Calculated properties

AlGa$_{7}$S$_{3}$Se$_{5}$ (space group P3m1), $\mathrm{S_{Se}}^{×}$ center (site 5 of 5), supercell size: 48 atoms
functional: HISS
calculated widest gap near the Fermi level: 2.251 eV
calculated gap between filled and empty levels: 2.251 eV

FLiNiO$_{4}$S (space group P$\bar{1}$)
functional: HSE06
calculated widest gap near the Fermi level: 5.658 eV
calculated gap between filled and empty levels: 5.658 eV
largest spin moment on one atom: 1.788 μB

Ba$_{3}$Ga$_{3}$NbO$_{14}$Si$_{2}$ (space group P321), $\mathrm{K_{Ba}}$ center, 1 out of 6
functional: HISS
calculated widest gap near the Fermi level: 3.588 eV
calculated gap between filled and empty levels: 2.434 eV
net spin moment of the cell: 1 μB
largest spin moment on one atom: 0.478 μB

Br$_{2}$CsF$_{2}$Rb (space group I4mm), $\mathrm{Ba_{Rb}}$ center, 1 out of 5
functional: HSE06
calculated widest gap near the Fermi level: 1.981 eV
calculated gap between filled and empty levels: 1.981 eV
net spin moment of the cell: 1 μB
largest spin moment on one atom: 0.445 μB

AgH$_{4}$NS$_{4}$W (space group I$\bar{4}$)
functional: DD-PBE0
calculated widest gap near the Fermi level: 2.747 eV
calculated gap between filled and empty levels: 2.747 eV

Bi$_{2}$KMg$_{2}$Rb (space group P4mm), $\mathrm{V_{Mg}}^{×}$ center, supercell size: 24 atoms
functional: LDA
calculated widest gap near the Fermi level: 0.214 eV
calculated gap between filled and empty levels: 0.000 eV

K2P3 (space group Fmmm), neutral P interstitial, 30-atom cell
functional: PBE0
remark: doubtful: the moment doesn't fit the electron count, so bands are partly filled on this k-mesh
calculated widest gap near the Fermi level: 0.514 eV
calculated gap between filled and empty levels: 0.000 eV
net spin moment of the cell: 0.500 μB
largest spin moment on one atom: 0.068 μB

AgCs$_{2}$S$_{4}$V (space group Fddd), $\mathrm{Ti_{V}}$ center, 1 out of 4
functional: DSH
remark: doubtful: a hybrid seldom loses a moment, so this one has probably kept a false state from its start
calculated widest gap near the Fermi level: 2.813 eV
calculated gap between filled and empty levels: 0.000 eV
net spin moment of the cell: 0.000 μB
largest spin moment on one atom: 0.065 μB